First-principles data

r²SCAN with semicore states run on amorphous InGaZnO4 (a-InGaZnO4), O atom (bonded to 2 Ga and 1 Zn at 1.85 to 1.94 Å), defect-free, melt-quenched sample 5 (remark: such values missed their lab check; a learned potential made the glass) finished: C_Q(¹⁷O) = 5.22 MHz